formula	space group	system	theory	result
GeS$_{2}$Sn	Cc, No. 9	-	GGA-PBEsol	direction-averaged hole mass m$_{h}$ (harmonic mean) 0.412 m0
CrLi$_{4}$MoO$_{8}$	Amm2, No. 38	-1.6% uniaxial strain along [010]	GGA-PBEsol	direction-averaged hole mass m$_{h}$ (harmonic mean) 2.063 m0; ΔE vs. the undeformed cell 0.861 meV per atom; tension-positive uniaxial stress -1.244 GPa